Calculations on a shorted capacitor of tetragonal (P4mm) BaTiO3 (001) between Al(001) electrodes (16 cation planes thick, ending in TiO2 below and BaO above, fcc Al strained to fit the film, abrupt single-domain model, polarized away from the top interface, planes counted from the interface that the polarization points away from) with r2SCAN+rVV10 (remark: not checked against measurements; an electrode reconstructed) yield a layer-averaged cation Bader charge (cation layer 13) of 1.55 e, a layer-averaged cation Bader charge (cation layer 14) of 2.24 e, a layer-averaged cation Bader charge (cation layer 15) of 1.56 e and a layer-averaged cation Bader charge (cation layer 16) of 1.95 e.
Calculations on a (001)-oriented ferroelectric BaTiO3 film (P4mm) sandwiched between short-circuited iridium-terminated IrAl(001) electrodes (monodomain ferroelectric of 17 cation planes with BaO terminations, CsCl-type IrAl epitaxially strained to it, atomically sharp interfaces, planes counted from the interface with negative bound polarization charge) with r2SCAN+rVV10 (remark: not checked against measurements; the electrode is strained by up to 6.2%) yield a layer-averaged cation Bader charge (cation layer 13) of 1.57 e, a layer-averaged cation Bader charge (cation layer 14) of 2.28 e, a layer-averaged cation Bader charge (cation layer 15) of 1.57 e, a layer-averaged cation Bader charge (cation layer 16) of 2.26 e and a layer-averaged cation Bader charge (cation layer 17) of 1.53 e.
With r2SCAN+rVV10, we obtain for a shorted capacitor of tetragonal (P4mm) BaTiO3 (001) between Fe(001) electrodes (17 cation planes thick, ending in TiO2, bcc Fe strained to fit the film, abrupt single-domain model, planes counted from the interface that the polarization points away from) (remark: not checked against measurements) a layer-averaged cation Bader charge (cation layer 13) of 2.29 e, a layer-averaged cation Bader charge (cation layer 14) of 1.56 e, a layer-averaged cation Bader charge (cation layer 15) of 2.28 e, a layer-averaged cation Bader charge (cation layer 16) of 1.57 e and a layer-averaged cation Bader charge (cation layer 17) of 1.94 e.
With r2SCAN+rVV10, we obtain for a tetragonal PbTiO3(001) thin film (space group P4mm) with platinum (001) top and bottom electrodes shorted together (13 cation planes thick, ending in TiO2, fcc Pt strained to fit the film, abrupt single-domain model, planes counted from the interface that the polarization points away from) (remark: not checked against measurements) a layer-averaged cation Bader charge (cation layer 13) of 2.12 e.
With r2SCAN+rVV10, we obtain for a (001)-oriented ferroelectric PbTiO3 film (P4mm) sandwiched between short-circuited nickel-terminated NiAl(001) electrodes (monodomain ferroelectric of 17 cation planes with TiO2 terminations, CsCl-type NiAl epitaxially strained to it, atomically sharp interfaces, planes counted from the interface with negative bound polarization charge) (remark: not checked against measurements) a layer-averaged cation Bader charge (cation layer 13) of 2.30 e, a layer-averaged cation Bader charge (cation layer 14) of 1.43 e, a layer-averaged cation Bader charge (cation layer 15) of 2.28 e, a layer-averaged cation Bader charge (cation layer 16) of 1.43 e and a layer-averaged cation Bader charge (cation layer 17) of 2.02 e.
Calculations on a shorted capacitor of tetragonal (P4mm) PbTiO3 (001) between V(001) electrodes (16 cation planes thick, ending in TiO2 below and PbO above, bcc V strained to fit the film, abrupt single-domain model, polarized toward the top interface, planes counted from the interface that the polarization points away from) with r2SCAN+rVV10 (remark: not checked against measurements; the electrode is strained by up to 7.9%) yield a layer-averaged cation Bader charge (cation layer 13) of 2.28 e, a layer-averaged cation Bader charge (cation layer 14) of 1.42 e, a layer-averaged cation Bader charge (cation layer 15) of 2.24 e and a layer-averaged cation Bader charge (cation layer 16) of 0.51 e.
Calculations on a shorted capacitor of tetragonal (P4mm) BaTiO3 (001) between Pt(001) electrodes (17 cation planes thick, ending in TiO2, at -1% biaxial strain, fcc Pt strained to fit the film, abrupt single-domain model, planes counted from the interface that the polarization points away from) with r2SCAN+rVV10 (remark: not checked against measurements) yield a layer-averaged cation Bader charge (cation layer 13) of 2.29 e, a layer-averaged cation Bader charge (cation layer 14) of 1.56 e, a layer-averaged cation Bader charge (cation layer 15) of 2.28 e, a layer-averaged cation Bader charge (cation layer 16) of 1.56 e and a layer-averaged cation Bader charge (cation layer 17) of 2.12 e.
Calculations on a tetragonal PbTiO3(001) thin film (space group P4mm) with palladium (001) top and bottom electrodes shorted together (16 cation planes thick, ending in TiO2 below and PbO above, fcc Pd strained to fit the film, abrupt single-domain model, polarized away from the top interface, planes counted from the interface that the polarization points away from) with r2SCAN+rVV10 (remark: not checked against measurements) yield a layer-averaged cation Bader charge (cation layer 13) of 1.44 e, a layer-averaged cation Bader charge (cation layer 14) of 2.32 e, a layer-averaged cation Bader charge (cation layer 15) of 1.44 e and a layer-averaged cation Bader charge (cation layer 16) of 2.13 e.
Calculations on a tetragonal BaTiO3(001) thin film (space group P4mm) with gold (001) top and bottom electrodes shorted together (17 cation planes thick, ending in BaO, fcc Au strained to fit the film, abrupt single-domain model, planes counted from the interface that the polarization points away from) with r2SCAN+rVV10 (remark: not checked against measurements) yield a layer-averaged cation Bader charge (cation layer 13) of 1.56 e, a layer-averaged cation Bader charge (cation layer 14) of 2.30 e, a layer-averaged cation Bader charge (cation layer 15) of 1.56 e, a layer-averaged cation Bader charge (cation layer 16) of 2.29 e and a layer-averaged cation Bader charge (cation layer 17) of 1.55 e.
Calculations on a shorted capacitor of tetragonal (P4mm) KNbO3 (001) between Ag(001) electrodes (16 cation planes thick, ending in NbO2 below and KO above, fcc Ag strained to fit the film, abrupt single-domain model, polarized toward the top interface, planes counted from the interface that the polarization points away from) with r2SCAN+rVV10 (remark: not checked against measurements) yield a layer-averaged cation Bader charge (cation layer 13) of 2.83 e, a layer-averaged cation Bader charge (cation layer 14) of 0.84 e, a layer-averaged cation Bader charge (cation layer 15) of 2.80 e and a layer-averaged cation Bader charge (cation layer 16) of 0.82 e.
With r2SCAN+rVV10, we obtain for a tetragonal KNbO3(001) thin film (space group P4mm) with rhodium (001) top and bottom electrodes shorted together (17 cation planes thick, ending in KO, fcc Rh strained to fit the film, abrupt single-domain model, planes counted from the interface that the polarization points away from) (remark: not checked against measurements) a layer-averaged cation Bader charge (cation layer 13) of 0.83 e, a layer-averaged cation Bader charge (cation layer 14) of 2.86 e, a layer-averaged cation Bader charge (cation layer 15) of 0.83 e, a layer-averaged cation Bader charge (cation layer 16) of 2.81 e and a layer-averaged cation Bader charge (cation layer 17) of 0.78 e.
Calculations on a shorted capacitor of tetragonal (P4mm) PbTiO3 (001) between Ag(001) electrodes (17 cation planes thick, ending in PbO, fcc Ag strained to fit the film, abrupt single-domain model, planes counted from the interface that the polarization points away from) with r2SCAN+rVV10 (remark: not checked against measurements; the electrode is strained by up to 5.0%) yield a layer-averaged cation Bader charge (cation layer 13) of 1.44 e, a layer-averaged cation Bader charge (cation layer 14) of 2.31 e, a layer-averaged cation Bader charge (cation layer 15) of 1.43 e, a layer-averaged cation Bader charge (cation layer 16) of 2.30 e and a layer-averaged cation Bader charge (cation layer 17) of 1.14 e.